Calculated properties

copper (Cu) (space group Fm3̄m), Zn_Cu-C_i pair, separated by 4.02 Å, 1 host atom adjacent to both, 6 Cu around C, 108-site supercell by DFT (r2SCAN) => change in the relaxation volume on pairing -0.1 Å³, largest displacement of a host atom 0.12 Å, Bader charge of Zn 0.27 e, shortest Zn-Cu distance 2.49 Å, displacement of Zn off the lattice site 0.03 Å, Bader charge of C -0.94 e
silver (Ag) (space group Fm3̄m), substitutional In-Zn pair (both on Ag sites), 108-site supercell, pair separation 3.01 Å, lattice-site separation 2.90 Å, 4 common host neighbors by DFT (r2SCAN) => change in the relaxation volume on pairing 1.3 Å³, largest displacement of a host atom 0.03 Å, Bader charge of In 0.43 e, shortest In-Ag distance 2.91 Å, displacement of In off the lattice site 0.00 Å, Bader charge of Zn 0.30 e
rhodium (Rh) (space group Fm3̄m), complex formed by two interstitial oxygen atoms, pair at 2.23 Å in a cell of 108 lattice sites, bridged by 2 host atoms, 4 Rh in the first shell of each O by DFT (r2SCAN) => change in the relaxation volume on pairing -0.4 Å³, largest displacement of a host atom 0.32 Å, Bader charge of O -0.84 e, shortest O-Rh distance 1.88 Å
molybdenum (Mo) (space group Im3̄m), substitutional Ti-Ti pair on Mo sites, 108-site supercell, pair separation 4.47 Å, lattice-site separation 4.46 Å, 2 common host neighbors by DFT (r2SCAN) => change in the relaxation volume on pairing 0.1 Å³, largest displacement of a host atom 0.02 Å, Bader charge of Ti 1.20 e, shortest Ti-Mo distance 2.74 Å, displacement of Ti off the lattice site 0.00 Å